DFT results

## hydrogen-terminated silicon (110) with one Si-H bond per top-layer atom, etch step (*Si)SiF3 + HF(g) + HF(g) → *SiH + HF(g) + SiF4(g) (HF breaking the last Si-Si back bond, with a second HF as the proton's relay; once the site has reacted with 2 HF), periodic slab with a lateral area of 1.25 nm²
HSE06-D3(BJ)//r²SCAN+rVV10 with a ωB97M-V cluster correction results
remark: not checked against measurements
combined adsorption energy E_ads of both molecules in the pre-reaction complex (negative if favourable): -0.55 eV

## Ge(100)-(2×1), with one H on each dimer atom, etch step (*Ge)2(*GeH)GeH + H2O(g) + H2O(g) → (*Ge)2GeH(OH) + *GeH2 + H2O(g) (H2O breaking the Ge-Ge dimer bond, with a second H2O as the proton's relay), 1.28 nm² cell
HSE06-D3(BJ)//r²SCAN+rVV10 with a ωB97M-V cluster correction results
remark: not checked against measurements
combined adsorption energy E_ads of both molecules in the pre-reaction complex (negative if favourable): -0.54 eV
reaction energy from separated reactants to separated products: 0.03 eV
reaction energy before product desorption (relative to isolated reactants): -0.32 eV
desorption energy E_des of the volatile product: 0.35 eV

## a-SiO2 surface, OH coverage 4.1 nm⁻², etch step (*O)2SiF(OH) + HF(g) + H2O(g) → (*O)2SiF2 + H2O(g) + H2O(g) (HF replacing OH, with H2O as the proton's relay), starting geometry around one Si atom: Si-F bond of 1.59 Å, Si-O bonds of 1.59, 1.61 and 1.63 Å, in a cell of 1.45 nm²
r²SCAN+rVV10 results
remark: not checked against measurements; one patch of a glass that a learned potential made; one site of one small amorphous model; the reference surface relaxed to a lower form; the surface is metastable, as it has a lower form
combined adsorption energy of the two reactant molecules before reaction (negative = exothermic): -1.43 eV
reaction energy from the separated reactants to the separated products: -0.29 eV

## GaN(0001), with three Cl for every four top Ga atoms, etch step *GaCl2 + *N + HF(g) + HF(g) → *GaCl2-F + *N-H + HF(g) (HF splitting its H-F bond over GaCl2 and N, with a second HF as the proton's relay), lateral cell area of 1.05 nm²
rev-vdW-DF2//r²SCAN+rVV10 results
remark: not checked against measurements; the polar slab has an unscreened field
combined adsorption energy of the two reactant molecules before reaction (negative = exothermic): -0.72 eV

## hydroxylated monoclinic HfO2(-111) with 2.3×10¹⁴ terminal and 2.3×10¹⁴ bridging OH/cm², etch step *Hf + *OH + HF(g) + H2O(g) → *Hf-F + H2O(g) + H2O(g) (HF turning OH into H2O, with H2O as the proton's relay), lateral cell area of 1.31 nm²
r²SCAN+rVV10 results
remark: not checked against measurements
combined adsorption energy of the two reactant molecules before reaction (negative = exothermic): -2.23 eV
reaction energy from the separated reactants to the separated products: -0.21 eV
minimum ΔE_rxn over the sites sampled (separated reactants → separated products): -0.56 eV
ΔE from separated reactants to adsorbed products, prior to desorption: -2.77 eV

## a-Si2N2O slab carrying 1.7 NH2, 3.4 OH and 3.4 NH per nm² of surface, etch step (*NH)(*O)SiF2 + HF(g) + H2O(g) → (*O)SiF3···*NH2 + H2O(g) (HF adding across the Si-N back bond, with H2O as the proton's relay; once the site has reacted with 1 HF), before the step, the reacting Si has bonded neighbors F at 1.58 and 1.60 Å, O at 1.62 Å and N at 1.68 Å, simulation cell area 1.18 nm²
r²SCAN+rVV10 results
remark: not checked against measurements; one patch of a glass that a learned potential made; one site of one small amorphous model; the surface is metastable, as it has a lower form
combined adsorption energy E_ads of both molecules in the pre-reaction complex (negative if favourable): -1.34 eV

## Cl/NH-terminated β-Si3N4(0001) (6.0 Cl/nm², 6.0 NH/nm²), etch step (*N)2(*NH)SiCl + HF(g) + NH3(g) → (*N)2(*NH)SiF + HCl(g) + NH3(g) (HF replacing Cl, with NH3 as the proton's relay), periodic slab with a lateral area of 1.50 nm²
HSE06-D3(BJ)//r²SCAN+rVV10 with a CCSD(T) cluster correction results
remark: not checked against measurements
combined adsorption energy E_ads of both molecules in the pre-reaction complex (negative if favourable): -0.72 eV
reaction energy from separated reactants to separated products: -0.56 eV

## dimerized Si0.5Ge0.5(100)-(2×1) with all dimer atoms singly capped by hydrogen, etch step (*Ge)2(*GeH)Si(OH) + H2O(g) + H2O(g) → (*Ge)2Si(OH)2 + *GeH2 + H2O(g) (H2O breaking the Si-Ge dimer bond, with a second H2O as the proton's relay), at the silicon atom that originally has one 1.66 Å Si-O bond and 2.39, 2.39 and 2.46 Å Si-Ge bonds, losing the 2.46 Å bond, 1.22 nm² per cell
rev-vdW-DF2//r²SCAN+rVV10 results
remark: not checked against measurements; one random arrangement of the alloy
combined adsorption energy E_ads of both molecules in the pre-reaction complex (negative if favourable): -0.85 eV
reaction energy from separated reactants to separated products: -0.84 eV
net energy change from separated reactants to separated products at the best site located: -0.90 eV
reaction energy before product desorption (relative to isolated reactants): -1.03 eV
desorption energy E_des of the volatile product: 0.19 eV

## H-terminated 4H-SiC(0001) (one H per surface Si atom), etch step (*C)2SiF2 + HF(g) + H2O(g) → (*C)SiF3 + *CH + H2O(g) (HF breaking the Si-C back bond, with H2O as the proton's relay; once the site has reacted with 1 HF), periodic slab with a lateral area of 0.98 nm²
r²SCAN+rVV10 results
remark: not checked against measurements; on the hexagonally stacked one of this polytype's two terraces
combined adsorption energy E_ads of both molecules in the pre-reaction complex (negative if favourable): -0.76 eV

## fluorinated anatase TiO2(101), with 5.2 terminal F and 5.2 bridging F per nm², etch step *TiF2 + *O + HF(g) + HF(g) → *TiF2-F + *O-H + HF(g) (HF splitting its H-F bond over TiF2 and O, with a second HF as the proton's relay), 1.16 nm² cell
r²SCAN+rVV10 results
remark: not checked against measurements
combined adsorption energy E_ads of both molecules in the pre-reaction complex (negative if favourable): -0.73 eV
reaction energy from separated reactants to separated products: 0.40 eV
reaction energy before product desorption (relative to isolated reactants): 0.00 eV
desorption energy E_des of the volatile product: 0.40 eV

## α-Al2O3(0001) (hydroxylated, 15.3 μ-OH nm⁻²), etch step *Al + *OH + HF(g) + NH3(g) → *Al-F + H2O(g) + NH3(g) (HF turning OH into H2O, with NH3 as the proton's relay), lateral cell area of 1.37 nm²
RPBE//r²SCAN+rVV10 results
remark: not checked against measurements
combined adsorption energy of the two reactant molecules before reaction (negative = exothermic): -0.65 eV
minimum ΔE_rxn over the sites sampled (separated reactants → separated products): -0.83 eV